First-principles data

Within hybrid DFT (HSE06), the (110) surface of CuNbO3 in C2/m (ending in O over O and NbO, from the bulk band edges) is found to have a VBM depth below vacuum of 7.04 eV. the Ag2GeHgSTe3 (110) surface in Cm (top layer half a layer of Te, then Ag, from the bulk band edges) was studied in r²SCAN+rVV10, where its VBM depth below vacuum equals 5.50 eV.